DFT results

We ran hybrid DFT (HSE06) on the silicon-sulfur pair (SiAl–SN) in wurtzite aluminium nitride (charge +1, spin 1/2, about Cs symmetry, nucleus: Al with 4 N at 1.89 to 1.93 Å, 3.28 Å from the atom with the most spin) (remark: the isotropic part lacks core polarization) and found that its principal ²⁷Al hyperfine value (smallest in size) is 51.8 MHz, its principal ²⁷Al hyperfine value (middle in size) is 51.8 MHz and its principal ²⁷Al hyperfine value (largest in size) is 59.6 MHz.

When an oxygen divacancy (VO–VO) in theta-aluminum(III) oxide (charge +1, spin 1/2, on the O site with 3 Al at a mean 1.83 Å and the O site with 3 Al at a mean 1.79 Å, about C1 symmetry, nucleus: Al with 5 O at 1.83 to 1.96 Å, 3.23 Å from the atom with the most spin) is calculated with hybrid DFT (HSE06) (remark: this charge is never the stable one; the isotropic part lacks core polarization), the principal ²⁷Al hyperfine value (smallest in size) is 27.9 MHz, the principal ²⁷Al hyperfine value (middle in size) is 28.1 MHz and the principal ²⁷Al hyperfine value (largest in size) is 38.1 MHz.

When the tungsten-aluminum pair (WHf–AlHf) in ordered Hf0.5Zr0.5O2 in Pc, #7 (polar orthorhombic phase, Hf and Zr in alternate (001) planes, charge -2, spin 3/2, about C1 symmetry, nucleus: Al with 6 O at 1.87 to 2.12 Å, part of the defect, 3.71 Å from the atom with the most spin) is calculated with hybrid DFT (HSE06) (remark: the isotropic part lacks core polarization), the principal ²⁷Al hyperfine value (smallest in size) is 1.09 MHz, the principal ²⁷Al hyperfine value (middle in size) is 1.25 MHz and the principal ²⁷Al hyperfine value (largest in size) is 2.53 MHz.

We ran hybrid DFT (HSE06) on Al on Ga's site next to Li on Ga's site in wurtzite GaN in P63mc (charge 0, spin 1, about C1 symmetry, nucleus: Al with 4 N at 1.84 to 1.92 Å, part of the defect, 3.86 Å from the atom with the most spin) (remark: the isotropic part lacks core polarization) and found that its principal ²⁷Al hyperfine value (smallest in size) is -0.93 MHz, its principal ²⁷Al hyperfine value (middle in size) is -1.54 MHz and its principal ²⁷Al hyperfine value (largest in size) is -1.67 MHz.

When the nitrogen-aluminum pair (NO–AlSi) in zircon-type hafnium(IV) silicate (charge +3, spin 1/2, about C1 symmetry, nucleus: Al with 4 O at 1.70 to 1.81 Å, part of the defect, 2.91 Å from the atom with the most spin) is calculated with hybrid DFT (HSE06) (remark: the isotropic part lacks core polarization), the principal ²⁷Al hyperfine value (smallest in size) is 0.84 MHz, the principal ²⁷Al hyperfine value (middle in size) is -1.19 MHz and the principal ²⁷Al hyperfine value (largest in size) is -1.31 MHz.